Calculated properties

formula, theory, remark, ΔE_max of the proposed path vs. adsorbed reactant [eV]
the reaction MoO(CH2CHCH2)* → MoO* + CH2CHCH2* on Mo(110), RPBE//rev-vdW-DF2, "no saddle, as the path falls straight to the products", 1.29